Calculated properties

formula & space group & case & theory & remark & specific surface energy [J/m²] \\
\hline
(110)-oriented MgNi2Ga surface & P4/mmm, no. 123 & 4.1 Å thick film & HISS+SOC & doubtful: it includes the strain energy of another functional's geometry & 1.37 \\
(100)-oriented NbPd2 surface & I4/mmm, no. 139 & 10.0 Å thick film & PBEsol & - & 2.63 \\
alpha-cristobalite GeO2 & P41212 & (100) surface, 10.0 Å film & HSE06 & - & 0.54 \\
(010)-oriented SiGeO4 surface & Cmmm, no. 65 & 9.2 Å thick film & r2SCAN+rVV10 & doubtful: it includes the strain energy of another functional's geometry & 1.66 \\
CaCo2P2 & P4/nmm & (100) surface, 7.7 Å film & BEEF-vdW & doubtful: it includes the strain energy of another functional's geometry & 1.12 \\
(11-20)-oriented LaTlSeTe surface & R3m, no. 160 & 8.9 Å thick film & PET-MAD-S 1.6 (machine-learned potential) & - & 0.53 \\
(010)-oriented CdZn2O3 surface & Cc, no. 9 & 15.1 Å thick film & HSE06 & - & 0.91 \\
(010)-oriented InBiTe surface & Pnma, no. 62 & 8.9 Å thick film & vdW-DF3-opt2 & doubtful: it includes the strain energy of another functional's geometry & 0.58 \\
(010)-oriented Na4TlI5 surface & Immm, no. 71 & 13.2 Å thick film & HSE06 & - & 0.07 \\
Zr5Zn4Ga & P4/mmm & (110) surface, 8.7 Å film & HSE06 & doubtful: it includes the strain energy of another functional's geometry & 1.67 \\
(100)-oriented ScHf2Si2 surface & P4/mbm, no. 127 & 14.0 Å thick film & LDA & doubtful: it includes the strain energy of another functional's geometry & 2.35 \\
(100)-oriented Rb2CdSnTe4 surface & I-42m, no. 121 & 8.8 Å thick film & HISS & doubtful: it includes the strain energy of another functional's geometry & 0.16 \\